We ran PBEsol+D3(BJ) on a 2D form of ordered In₀.₅Ga₀.₅S₀.₅Se₀.₅ in Cm, no. 8 (1 layer) (remark: doubtful) and found that its ionization potential is 6.05 eV.

We ran BLYP+D3(BJ) on a 2D form of BiSbSeTe₂ in C2/m, no. 12 (1 layer) and found that its ionization potential is 4.89 eV.

We ran DFT-PBE on a K₂S₃(1 0 0) slab in Cmc2₁, no. 36 (14.7 Å film) and found that its ionization potential is 4.70 eV.

When a CsKMnH₆(1 1 0) slab in F-43m, no. 216 (6.0 Å film) is calculated with DFT-PBE, the ionization potential is 4.89 eV.

We ran HSE06@PBE on a zinc-blende BP(1 1 0) slab in F-43m, no. 216 (6.4 Å film) and found that its ionization potential is 6.21 eV.

We ran PBE+D3 on a 2D form of BiInBr₆ (under +2.4% of biaxial strain in its plane) and found that its ionization potential is 7.18 eV.

We ran PBE+D3 on an ordered In₀.₅Ga₀.₅As₀.₅Sb₀.₅(11-20) slab in P3m1, no. 156 (4.3 Å film) and found that its ionization potential is 5.18 eV.

We ran DFT-PBE on a brookite TiO₂(0 1 0) slab in Pbca, no. 61 (4.6 Å film) and found that its ionization potential is 8.08 eV. When TiO2 (anatase, I41/amd) is measured, the ionisation energy is 7.3 eV (valence band maximum relative to vacuum).

We ran DFT-PBEsol on an ordered Al₀.₇₅In₀.₂₅N(0 1 0) slab in Cm, no. 8 (8.0 Å film) and found that its ionization potential is 5.49 eV.

We ran r²SCAN+D3(BJ) on a 2D form of ordered AlTe₀.₅Se₀.₅ in R3m, no. 160 (1 layer) (remark: doubtful) and found that its ionization potential is 5.59 eV.

When the (001) surface of KMnS2 in C2/c (4.9 Å film) is calculated with DFT-PBE, the ionization potential is 3.86 eV.

We ran AM05 on an ordered CdS₀.₇₅Te₀.₂₅(11-20) slab in R-3m, no. 166 (3.9 Å film) and found that its ionization potential is 5.17 eV.